Computed values

compound; system; functional; remark; result
reaction Al(N(CH3)2)3* → Al(N(CH3)2)2* + N(CH3)2* on Al/Sc-terminated Al3Sc(111) precovered with 2.5 (Cp) per nm²; 2.03 nm² cell; harmonic transition-state theory on r2SCAN+rVV10//rev-vdW-DF2; "the same calculation in rev-vdW-DF2 missed its lab check on clean surfaces' barriers; the surface itself rearranges; may be too fast, as any rise to the separated fragments isn't counted"; "log10 of the forward rate constant in s⁻¹ at 200 °C 4.7; log10 of the forward rate constant in s⁻¹ at 300 °C 6.2; log10 of the forward rate constant in s⁻¹ at 400 °C 7.3; log10(reaction probability per collision from the gas) at 300 °C, site blocking by the layer ignored -4.5"
reaction Ru(tmm)(CO)3* → Ru(CH2C(CH)CH2)(CO)3* + H* on Al-terminated RuAl(100) precovered with 6.2 CH3 per nm²; 1.61 nm² cell, tmm: trimethylenemethane; harmonic transition-state theory on r2SCAN+rVV10//rev-vdW-DF2; "the same calculation in rev-vdW-DF2 missed its lab check on clean surfaces' barriers; the barrier may be too high, as the path starts above the reactants' lowest state; the barrier may be too low, as DFT didn't follow the whole path; may be too fast, as any rise to the separated fragments isn't counted"; "log10 of the forward rate constant in s⁻¹ at 200 °C -6.7; log10 of the forward rate constant in s⁻¹ at 300 °C -3.2; log10 of the forward rate constant in s⁻¹ at 400 °C -0.7; log10(reaction probability per collision from the gas) at 300 °C, site blocking by the layer ignored -14.2"
the reaction SiH3N(CH3)2* → N(CH3)2* + SiH3* on Si-terminated TaSi2(10-12) precovered with 7.9 CH3O per nm²; 1.53 nm² cell; harmonic transition-state theory on r2SCAN+rVV10//rev-vdW-DF2; "the same calculation in rev-vdW-DF2 missed its lab check on clean surfaces' barriers; the surface itself rearranges; the layer rearranges into a lower form than its reference; an adsorbed state may be short-lived; it may split as it lands; the layer has a lower arrangement that the search missed; counts from the reactant's rearranged layer; the top may be too high, as its layer is in a higher form than the reactant's; the search may have missed a lower arrangement of the layer; may include a further rebuilding of the surface; only an estimate, as no saddle converged; may be too fast, as any rise to the separated fragments isn't counted"; "log10 of the forward rate constant in s⁻¹ at 200 °C -1.9; log10 of the forward rate constant in s⁻¹ at 300 °C 0.0; log10 of the forward rate constant in s⁻¹ at 400 °C 1.4"
surface reaction CH3OH_ads → CH3_ads + OH_ads on Mo(321) with an I precoverage of 6.3 × 10¹⁴ atoms/cm²; 1.11 nm² cell; harmonic transition-state theory on r2SCAN+rVV10//rev-vdW-DF2; "the same calculation in rev-vdW-DF2 missed its lab check on clean surfaces' barriers; a structure isn't fully relaxed; the program warned about an electronic state"; "log10 of the forward rate constant in s⁻¹ at 200 °C 3.3; log10 of the forward rate constant in s⁻¹ at 300 °C 5.2; log10 of the forward rate constant in s⁻¹ at 400 °C 6.6; log10 of the reverse rate constant in s⁻¹ at 300 °C, per site at unit coverages -8.4; log10(reaction probability per collision from the gas) at 300 °C, site blocking by the layer ignored -4.1"
decomposition of adsorbed CHCHCHCHCCH to adsorbed CHCHCHCH and adsorbed CHC on Hf/N-terminated HfN(100); -; harmonic transition-state theory on rev-vdW-DF2; "this method missed its lab check on barriers; a much lower path may exist"; "log10 of the forward rate constant in s⁻¹ at 200 °C -0.6; log10 of the forward rate constant in s⁻¹ at 300 °C 1.8; log10 of the forward rate constant in s⁻¹ at 400 °C 3.5; log10 of the reverse rate constant in s⁻¹ at 300 °C, per site at unit coverages 7.1"
dissociation of adsorbed TiCl4 into TiCl3* and Cl* on Al-terminated Al3Ti(110) bearing 5.7 C2H5 per nm²; 1.4 nm² cell; harmonic transition-state theory on rev-vdW-DF2; "this method missed its lab check on clean surfaces' barriers; the program warned about an electronic state; the layer rearranges into a higher form than its reference, and a lower one may exist; only an estimate, as no saddle converged; may be too fast, as any rise to the separated fragments isn't counted"; "log10 of the forward rate constant in s⁻¹ at 200 °C -1.3; log10 of the forward rate constant in s⁻¹ at 300 °C 1.2; log10 of the forward rate constant in s⁻¹ at 400 °C 3.0; log10(reaction probability per collision from the gas) at 300 °C, site blocking by the layer ignored -11.7"
the reaction Si2Cl6* → 2 SiCl3* on Ni/Si-terminated NiSi(111) precovered with 5.2 Cl per nm²; 1.16 nm² cell; harmonic transition-state theory on rev-vdW-DF2; "this method missed its lab check on clean surfaces' barriers; the search may have missed a lower arrangement of the layer; only an estimate, as no saddle converged; may be too fast, as any rise to the separated fragments isn't counted"; "log10 of the forward rate constant in s⁻¹ at 200 °C -16.2; log10 of the forward rate constant in s⁻¹ at 300 °C -11.4; log10 of the forward rate constant in s⁻¹ at 400 °C -8.0; log10(reaction probability per collision from the gas) at 300 °C, site blocking by the layer ignored -24.6"
the reaction MoF6* + H* → MoF5* + HF* on Si-terminated tetragonal MoSi2(112) precovered with 7.3 H per nm²; 1.24 nm² cell; harmonic transition-state theory on optB88-vdW//rev-vdW-DF2; "the same calculation in rev-vdW-DF2 missed its lab check on clean surfaces' barriers; the layer rearranges into a higher form than its reference, and a lower one may exist; a ligand has nearly left the adsorbed molecule; a lower path, on which other bonds change too, may exist; may be too fast, as any rise to the separated fragments isn't counted"; "log10 of the forward rate constant in s⁻¹ at 200 °C, per site at unit coverages -13.1; log10 of the forward rate constant in s⁻¹ at 300 °C, per site at unit coverages -8.3; log10 of the forward rate constant in s⁻¹ at 400 °C, per site at unit coverages -4.9"
cyclo[CCCH2CH2CH(O)CCH2CH]* → cyclo[CCCH2CH2CH(O)CCHCH]* + H* on Ir(100); -; harmonic transition-state theory on RPBE//rev-vdW-DF2; -; "log10 of the forward rate constant in s⁻¹ at 200 °C 8.2; log10 of the forward rate constant in s⁻¹ at 300 °C 9.1; log10 of the forward rate constant in s⁻¹ at 400 °C 9.8; log10 of the reverse rate constant in s⁻¹ at 300 °C, per site at unit coverages 6.4"
decomposition of H2O* to OH* + H* over Rh(211) in the presence of coadsorbed cyclopentadienyl (Cp) at 1.7 nm⁻²; 1.78 nm² cell; harmonic transition-state theory on optB88-vdW//rev-vdW-DF2; "the same calculation in rev-vdW-DF2 missed its lab check on clean surfaces' barriers; the search may have missed a lower arrangement of the layer"; "log10 of the forward rate constant in s⁻¹ at 200 °C 6.4; log10 of the forward rate constant in s⁻¹ at 300 °C 7.4; log10 of the forward rate constant in s⁻¹ at 400 °C 8.1; log10 of the reverse rate constant in s⁻¹ at 300 °C, per site at unit coverages 2.9"
reaction Al(CH3CH(CH2)CH3)(dmap)* → Al(CH3CH(CH2)CH3)* + dmap* on Al-terminated Ni2Al3(10-11); dmap: 1-dimethylamino-2-propoxide; harmonic transition-state theory on RPBE//rev-vdW-DF2; DFT didn't follow the whole path; "log10 of the forward rate constant in s⁻¹ at 200 °C 4.5; log10 of the forward rate constant in s⁻¹ at 300 °C 5.9; log10 of the forward rate constant in s⁻¹ at 400 °C 6.9; log10 of the reverse rate constant in s⁻¹ at 300 °C, per site at unit coverages 3.5"
surface step SiH3Cl* → SiH3* + Cl* on the Ni termination of δ-Ni2Si(100) (cell axes b < a < c) covered beforehand with 2.9 PF3 per nm²; 1.05 nm² cell; harmonic transition-state theory on r2SCAN+rVV10//rev-vdW-DF2; "the same calculation in rev-vdW-DF2 missed its lab check on clean surfaces' barriers; an adsorbed state may be short-lived; it may split as it lands; the barrier may be too high, as the path starts above the reactants' lowest state; the layer rearranges into a higher form than its reference, and a lower one may exist"; "log10 of the forward rate constant in s⁻¹ at 200 °C 5.5; log10 of the forward rate constant in s⁻¹ at 300 °C 6.8; log10 of the forward rate constant in s⁻¹ at 400 °C 7.7"
reaction iPr-dad* → CH3CH(CH3)NCHCHNC(CH3)CH3* + H* on Ni(111); iPr-dad: 1,4-diisopropyl-1,4-diazabutadiene; harmonic transition-state theory on r2SCAN+rVV10//rev-vdW-DF2; the same calculation in rev-vdW-DF2 missed its lab check on barriers; "log10 of the forward rate constant in s⁻¹ at 200 °C 5.9; log10 of the forward rate constant in s⁻¹ at 300 °C 7.1; log10 of the forward rate constant in s⁻¹ at 400 °C 8.0; log10 of the reverse rate constant in s⁻¹ at 300 °C, per site at unit coverages 4.6; log10 of the reaction probability per incident gas molecule at 300 °C 0.0"
reaction Al(Me-amd)(C2H5)2* → Al(Me-amd)(C2H5)* + C2H5* on Al-terminated NiAl(100); Me-amd: N,N'-dimethylacetamidinate; harmonic transition-state theory on r2SCAN+rVV10//rev-vdW-DF2; "the same calculation in rev-vdW-DF2 missed its lab check on barriers; a bond is so stretched that an adsorbate may be little more than its pieces"; "log10 of the forward rate constant in s⁻¹ at 200 °C 7.0; log10 of the forward rate constant in s⁻¹ at 300 °C 8.0; log10 of the forward rate constant in s⁻¹ at 400 °C 8.8"
reaction Ru(Me-amd)2(CO)2* → Ru(CH3NC(CH3)NCH2)(Me-amd)(CO)2* + H* on Ru(10-15) precovered with 5.9 O per nm²; 1.69 nm² cell, Me-amd: N,N'-dimethylacetamidinate; harmonic transition-state theory on rev-vdW-DF2; "this method missed its lab check on clean surfaces' barriers; the layer rearranges into a higher form than its reference, and a lower one may exist; the search may have missed a lower arrangement of the layer; may be too fast, as any rise to the separated fragments isn't counted"; "log10 of the forward rate constant in s⁻¹ at 200 °C 3.0; log10 of the forward rate constant in s⁻¹ at 300 °C 4.7; log10 of the forward rate constant in s⁻¹ at 400 °C 6.0; log10(reaction probability per collision from the gas) at 300 °C, site blocking by the layer ignored 0.0"
dissociative step Si2H6* → 2 SiH3* on the Si-terminated CoSi2(111) slab precovered to 9.9 Cl nm⁻²; 1.12 nm² cell; harmonic transition-state theory on optB88-vdW//rev-vdW-DF2; "the same calculation in rev-vdW-DF2 missed its lab check on clean surfaces' barriers; the surface itself rearranges; the layer has a lower arrangement that the search missed; the layer rearranges into a higher form than its reference, and a lower one may exist; may include a further rebuilding of the surface; no saddle, and the path may rise further"; "log10 of the forward rate constant in s⁻¹ at 200 °C -30.9; log10 of the forward rate constant in s⁻¹ at 300 °C -23.2; log10 of the forward rate constant in s⁻¹ at 400 °C -17.7"